First-principles data

crystal & symmetry & system & theory & result \\
\hline
ordered Hf₀.₂₅Zr₀.₅Ti₀.₂₅N & Pmm2 & neutral zirconium-on-titanium antisite, 32-atom supercell & r2SCAN & DOS within ~0.4 eV of EF 0.274 states/eV per atom \\
corundum V2O3 & R-3c & Hf substituting for V, 12.5% Hf & PBEsol & DOS within ~0.4 eV of EF 0.608 states/eV per atom; DOS spin polarization near EF 42.41 %; total spin moment per cell 8.158 Bohr magnetons; largest on-site spin moment 1.588 Bohr magnetons \\